Computed values

PBEsol ΔSCF on r2SCAN+rVV10 geometries run on OH-terminated amorphous Al2O3 (7.2 OH nm⁻²), Cl atom (bonded to Si; one of 2 alike) of intact adsorbed SiCl2, coverage 0.90 per nm² (remark: not checked against measurements; one small patch, and a learned potential made the glass; the surface is metastable, as it has a lower form; at best metastable, as a reacted form is lower; a bond of the surface opens) finished: E_B(Cl 2p3/2) − E_B(Cl 2p3/2, Cl bonded to Si in SiCl2 gas) = -2.28 eV